When tetragonal Ir2CoNiGe8 in #139 is calculated with r2SCAN, the volume is 16.1 Å³ per atom. We ran LDA on ScZrRuCu in Imm2 and found that its theoretical band gap is 0.00 eV. When Ga3AlSbAs3 in P3m1 is calculated with optB88-vdW, the formation energy is -0.33 eV per atom. When monoclinic TaAu4 in #12 (using the VAu4 cell parameters) is calculated with PBEsol, the mean distance to the nearest neighbour is 2.791 Å and the mean distance from the Ta site to its 12 nearest neighbours is 2.837 Å. We ran HSE06 on Sr2ScRuO6 in Fm-3m (on the lattice of Ba2ScRuO6) (remark: without LO-TO splitting) and found that its highest zone-center phonon frequency is 785 cm⁻¹. We ran r2SCAN on rhombohedral Ca2BiI in #166 and found that its elastic Debye temperature is 176.1 K. When tetragonal Ni3Cu in #123 is calculated with HSE06 (remark: without LO-TO splitting), the highest zone-center phonon frequency is 292 cm⁻¹. When trigonal Mo2Zn in #164 (using the Mo2Al cell parameters) is calculated with HSE03, the density of states within about 0.2 eV of the Fermi level is 0.266 states/eV per atom and the mean Fermi velocity is 6.498 10⁵ m/s. When tetragonal AcAgOS in #129 is calculated with r2SCAN, the formation energy is -2.23 eV per atom. When Rh2ZnAl in Fm-3m is calculated with HSE06, the density of states within about 0.2 eV of the Fermi level is 0.217 states/eV per atom and the mean Fermi velocity is 10.12 10⁵ m/s. We ran r2SCAN on orthorhombic Ta3TiW4 in #65 and found that its density is 16.59 g/cm³, its mean distance to the nearest neighbour is 2.778 Å, its lattice constant a is 6.421 Å, its lattice constant b is 9.096 Å, its lattice constant c is 4.545 Å and its mean distance from the Ti site to its 8 nearest neighbours is 2.783 Å. When monoclinic MgCu2SiSeTe3 in #8 ((001)-plane biaxial strain: +0.75%) is calculated with HISS, the theoretical band gap is 2.03 eV. When tetragonal AuAg5 in #123 is calculated with mBEEF, the density of states within about 0.2 eV of the Fermi level is 0.269 states/eV per atom. When hexagonal ZrTiBSe in #187 is calculated with HSE06, the density of states within about 0.2 eV of the Fermi level is 0.395 states/eV per atom. We ran PBEsol on rhombohedral Zr2NbMoC3 in #160 (using the Ta2NbMoC3 cell parameters) and found that its resistivity at 300 K is 34.9 μΩ cm. We ran MS1 on ZrTiPt in P4/nmm and found that its formation energy is -0.77 eV per atom.